Relaxed structures from a DFT study of Bi on Zn's site in MgZnO2 (Pmc21)

They can include metastable forms and reference structures, such as a clean host or a free molecule. Learned potentials proposed many of the starting structures, and made any amorphous part.

A periodic cell (BiMg16O32Zn15, charge +2, net moment 1 μB), relaxed in DD-RSH-CAM with forces of up to 0.15 eV/Å left:
64
Lattice="-6.5291 5.614 5.1527 -6.5291 5.614 -5.1527 -6.5291 -5.614 5.1527" pbc="T T T"
Mg -6.566 4.564 -2.611
O -8.189 3.746 -1.989
O -4.899 3.786 -2.004
O -9.812 6.524 -1.968
Mg -9.742 0.905 -0.104
Zn -11.428 3.843 -0.099
Mg -6.529 0.967 -0.005
Mg -3.268 0.967 -0.005
Zn -8.175 3.736 -0.009
Zn -4.899 3.733 -0.008
Mg -13.045 6.576 -0.005
Mg -9.81 6.576 -0.006
Zn -11.428 9.348 -0.007
O -11.428 1.849 0.536
O -8.19 1.848 0.58
O -4.899 1.856 0.583
O -13.045 4.692 0.597
O -9.81 4.692 0.597
O -6.541 4.657 0.609
O -11.427 7.477 0.596
O -13.059 10.32 0.591
Mg -9.76 -1.05 2.542
Zn -14.814 1.9 2.539
Zn -8.04 1.9 2.539
Mg -13.129 4.765 2.547
Mg -9.727 4.765 2.547
Mg -6.54 -0.939 2.564
Mg -3.257 -0.939 2.564
Bi -11.427 1.867 2.643
Zn -4.898 1.865 2.565
Mg -6.517 4.63 2.567
Zn -14.693 7.499 2.563
Zn -11.428 7.497 2.577
O -4.899 -1.876 3.095
O -14.674 3.751 3.148
O -8.181 3.752 3.147
O -16.338 6.522 3.1
O -8.137 -1.867 3.164
O -13.151 0.859 3.219
O -9.704 0.859 3.219
O -6.513 0.91 3.185
O -4.899 3.739 3.165
O -11.428 3.883 3.179
O -13.069 6.576 3.187
O -9.786 6.576 3.187
Mg -6.584 -4.709 5.049
Zn -8.151 -1.878 5.144
Zn -14.691 3.742 5.141
Zn -8.164 3.742 5.141
Mg -13.116 0.902 5.26
Mg -9.739 0.902 5.26
Zn -11.428 3.816 5.283
O -11.428 1.857 5.588
O -8.137 -3.766 5.733
O -14.712 1.865 5.734
O -8.143 1.865 5.734
O -16.325 4.706 5.744
O -9.785 -0.957 5.762
O -13.077 4.711 5.751
O -9.778 4.711 5.751
Mg -9.809 -0.984 7.72
Zn -14.691 1.885 7.716
Zn -11.428 1.862 7.666
O -13.046 0.908 8.252

A periodic cell (BiMg16O32Zn15, charge +1), relaxed in DD-RSH-CAM with forces of up to 0.18 eV/Å left:
64
Lattice="-6.5291 5.614 5.1527 -6.5291 5.614 -5.1527 -6.5291 -5.614 5.1527" pbc="T T T"
Mg -6.584 4.587 -2.591
O -8.204 3.734 -1.984
O -4.899 3.79 -2.012
O -9.828 6.527 -1.971
Mg -9.759 0.916 -0.118
Zn -11.427 3.802 -0.098
Mg -6.534 0.968 0
Mg -3.263 0.968 0.001
Zn -8.185 3.734 0
Zn -4.899 3.739 -0.019
Mg -13.042 6.576 -0.01
Mg -9.813 6.576 -0.011
Zn -11.427 9.359 0.009
O -11.427 1.851 0.393
O -8.193 1.845 0.583
O -4.899 1.86 0.577
O -6.541 4.646 0.613
O -13.042 4.701 0.599
O -9.813 4.701 0.599
O -11.428 7.481 0.597
O -13.064 10.323 0.596
Mg -9.742 -1.026 2.562
Mg -6.535 -0.938 2.564
Mg -3.262 -0.938 2.565
Zn -14.774 1.868 2.564
Bi -11.428 1.869 2.604
Zn -8.081 1.868 2.563
Zn -4.899 1.873 2.561
Mg -6.524 4.622 2.565
Mg -13.102 4.764 2.564
Mg -9.752 4.764 2.564
Zn -14.693 7.497 2.557
Zn -11.427 7.499 2.58
O -4.899 -1.867 3.082
O -14.672 3.75 3.146
O -8.182 3.75 3.146
O -16.327 6.511 3.08
O -8.122 -1.88 3.169
O -6.499 0.914 3.181
O -4.898 3.744 3.173
O -11.427 3.963 3.219
O -13.074 6.589 3.192
O -9.781 6.59 3.192
O -13.223 0.816 3.264
O -9.633 0.817 3.263
Mg -6.567 -4.698 5.035
Zn -14.687 3.744 5.139
Zn -8.168 3.744 5.139
Zn -8.141 -1.88 5.153
Mg -13.122 0.899 5.247
Mg -9.734 0.899 5.246
Zn -11.428 3.821 5.236
O -11.428 1.856 5.608
O -8.133 -3.769 5.736
O -14.721 1.87 5.735
O -8.134 1.87 5.735
O -16.32 4.709 5.748
O -9.785 -0.968 5.766
O -13.082 4.717 5.759
O -9.773 4.717 5.759
Mg -9.802 -0.992 7.717
Zn -14.691 1.884 7.71
Zn -11.427 1.863 7.668
O -13.057 0.897 8.232

A periodic cell (BiMg16O32Zn15, charge +3), relaxed in r2SCAN with forces of up to 0.25 eV/Å left:
64
Lattice="-6.5291 5.614 5.1527 -6.5291 5.614 -5.1527 -6.5291 -5.614 5.1527" pbc="T T T"
Mg -6.567 4.513 -2.63
Mg -9.785 4.669 -2.57
O -8.194 3.735 -1.972
O -4.899 3.789 -1.977
O -9.818 6.516 -1.951
Mg -9.734 0.912 -0.01
Mg -6.523 0.976 0.003
Mg -3.274 0.975 0.003
Zn -8.161 3.74 0
Zn -4.898 3.73 0.01
Zn -11.428 3.874 -0.019
Mg -13.042 6.6 0.009
Mg -9.813 6.599 0.009
Zn -11.429 9.341 -0.006
O -8.168 1.862 0.589
O -4.898 1.859 0.598
O -13.065 4.706 0.586
O -9.791 4.706 0.587
O -6.533 4.667 0.63
O -11.427 7.485 0.621
O -13.062 10.301 0.584
O -11.428 1.859 0.708
Mg -9.76 -1.101 2.523
Zn -14.867 1.923 2.527
Zn -7.989 1.923 2.527
Mg -13.146 4.769 2.53
Mg -9.709 4.769 2.531
Mg -6.542 -0.945 2.584
Zn -4.898 1.868 2.572
Mg -16.337 4.623 2.595
Mg -6.517 4.623 2.595
Zn -14.689 7.491 2.581
Zn -11.428 7.501 2.591
Bi -11.422 1.857 2.827
O -4.899 -1.88 3.144
O -13.189 0.834 3.142
O -9.665 0.834 3.143
O -11.428 3.891 3.112
O -8.131 -1.879 3.18
O -6.508 0.903 3.202
O -14.664 3.745 3.164
O -8.19 3.746 3.163
O -4.898 3.733 3.176
O -16.342 6.525 3.159
O -13.064 6.574 3.195
O -9.79 6.574 3.194
Mg -6.592 -4.702 5.142
O -11.429 1.868 5.06
Zn -14.689 3.741 5.149
Zn -8.168 3.741 5.149
Zn -8.166 -1.875 5.152
Mg -13.16 0.88 5.217
Mg -9.696 0.881 5.217
Zn -11.43 3.868 5.265
O -8.157 -3.752 5.742
O -16.324 4.687 5.736
O -9.793 -0.946 5.783
O -14.701 1.872 5.755
O -8.154 1.872 5.755
O -13.072 4.705 5.761
O -9.786 4.704 5.76
Zn -14.695 1.877 7.734
Zn -11.427 1.864 7.991
O -13.041 0.912 8.311
